Task: estimate the BSE on r2SCAN result for strontium fluoroberyllate (SrBeF₄) [P2₁/c].
Answer: beryllium K-edge XANES linear dichroic signal 5.52 Mb and E_CBM − E_peak for the first Be K-edge XANES peak (BSE) 1.0 eV